First-principles data

Q: What does PBEsol give for V3CAs (Cmcm)?
A: The modulus of rigidity (G) is 86 GPa and the E-modulus is 226 GPa.

Task: estimate the r2SCAN result for NdSb (Fm-3m).
Answer: modulus of rigidity (G) 36.7 GPa and E-modulus 91 GPa

Task: estimate the r2SCAN result for BaSrCu2O4 (P4/mmm).
Answer: modulus of rigidity (G) 68 GPa and E-modulus 172 GPa

Task: estimate the r2SCAN result for F6InK2Li (Fm-3m, #225).
Answer: modulus of rigidity (G) 26 GPa and E-modulus 67 GPa